Calculated properties

TiAg5Hg [Pmma] | DFT (r2SCAN) | mass density 10.49 g cm⁻³ | energy relative to the most stable decomposition products 24 meV/atom | atomisation energy per atom 2.80 eV per atom | DOS at EF 0.32 per eV per atom
Mn2Ga6P [P3m1] | DFT (r2SCAN) | mass density 5.62 g cm⁻³ | energy relative to the most stable decomposition products 163 meV/atom | atomisation energy per atom 3.07 eV per atom | DOS at EF 0.29 per eV per atom
Mn₃Fe₃Si₂P [P6̄2m] | DFT (r2SCAN) | mass density 6.58 g cm⁻³ | energy relative to the most stable decomposition products -16 meV/atom | atomisation energy per atom 4.48 eV per atom | DOS at EF 0.42 per eV per atom
ZrTiO₃ [Ibca] | r2SCAN+U | mass density 4.98 g cm⁻³ | energy relative to the most stable decomposition products 96 meV/atom
Ca₃IrO₆ [R3̄] | DFT (r2SCAN) | mass density 4.91 g cm⁻³ | energy relative to the most stable decomposition products -48 meV/atom | atomisation energy per atom 5.41 eV per atom
ZrAs2O5 [Pbcn] | r2SCAN+rVV10 | mass density 4.68 g cm⁻³ | energy relative to the most stable decomposition products 72 meV/atom | atomisation energy per atom 5.46 eV per atom
Ru2FeSi [Fm-3m] | DFT (r2SCAN) | mass density 9.38 g cm⁻³ | energy relative to the most stable decomposition products -75 meV/atom | atomisation energy per atom 5.94 eV per atom | DOS at EF 0.51 per eV per atom
La₂Zn₃P₄ [P2₁/m] | r2SCAN+rVV10 | mass density 5.23 g cm⁻³ | energy relative to the most stable decomposition products 21 meV/atom | atomisation energy per atom 4.05 eV per atom
MgTaN2 [P63/mmc] | DFT (r2SCAN) | mass density 9.37 g cm⁻³ | energy relative to the most stable decomposition products 68 meV/atom | atomisation energy per atom 6.11 eV per atom | DOS at EF 0.22 per eV per atom
Y₄Co₁₈NiOs [Imm2] | DFT (r2SCAN) | mass density 8.21 g cm⁻³ | energy relative to the most stable decomposition products 50 meV/atom | atomisation energy per atom 4.83 eV per atom | DOS at EF 0.77 per eV per atom
HfTiB₄ [P6/mmm] | DFT (r2SCAN) | mass density 8.11 g cm⁻³ | energy relative to the most stable decomposition products 12 meV/atom | atomisation energy per atom 7.05 eV per atom | DOS at EF 0.11 per eV per atom
HfMnZn2 [P63/mmc] | DFT (r2SCAN) | mass density 9.60 g cm⁻³ | energy relative to the most stable decomposition products -1 meV/atom | DOS at EF 0.67 per eV per atom
MgV2Se4 [I-4m2] | r2SCAN+rVV10 | mass density 4.80 g cm⁻³ | energy relative to the most stable decomposition products 83 meV/atom | atomisation energy per atom 4.27 eV per atom
CaSi₂Sb [P2₁/m] | DFT (r2SCAN) | mass density 3.47 g cm⁻³ | energy relative to the most stable decomposition products 67 meV/atom | atomisation energy per atom 3.97 eV per atom | DOS at EF 0.11 per eV per atom
NiSnTe₃ [P1̄] | r2SCAN+rVV10 | mass density 6.76 g cm⁻³ | energy relative to the most stable decomposition products 40 meV/atom | atomisation energy per atom 3.40 eV per atom | DOS at EF 0.46 per eV per atom
Bi2SnO4 [P21] | r2SCAN+rVV10 | mass density 8.18 g cm⁻³ | energy relative to the most stable decomposition products 169 meV/atom | atomisation energy per atom 4.18 eV per atom